{"compound": "AgIn4SbSe8", "space_group": "R3m", "system": "at 300 K", "method": "r²SCAN+rVV10", "cubic force at classical thermal amplitudes (% of harmonic)": 22, "four-phonon percentage of the total scattering rate of heat-carrying phonons": 13, "coherence contribution to lattice thermal conductivity in percent": 20}
{"compound": "Ba₄HfS₆", "space_group": "R3̄c", "system": "T/K = 300", "method": "r²SCAN+rVV10", "cubic force at classical thermal amplitudes (% of harmonic)": 17, "four-phonon percentage of the total scattering rate of heat-carrying phonons": 4, "coherence contribution to lattice thermal conductivity in percent": 11}
{"compound": "La₆MnGe₂S₁₄", "space_group": "P3", "system": "T/K = 300", "method": "r2SCAN", "cubic force at classical thermal amplitudes (% of harmonic)": 17, "four-phonon percentage of the total scattering rate of heat-carrying phonons": 5, "coherence contribution to lattice thermal conductivity in percent": 12}
{"compound": "Ba₂MgBi₂", "space_group": "Cmc2₁", "system": "T/K = 600", "method": "r²SCAN+rVV10", "cubic force at classical thermal amplitudes (% of harmonic)": 27, "four-phonon percentage of the total scattering rate of heat-carrying phonons": 12, "coherence contribution to lattice thermal conductivity in percent": 11}